{"formula": "KNaTa₂O₆", "sg": "Fm3̄m", "xc": "r²SCAN", "density [g/cm³]": 6.91, "energy above competing phases [meV/atom]": 14, "cohesive energy [eV/atom]": 6.39}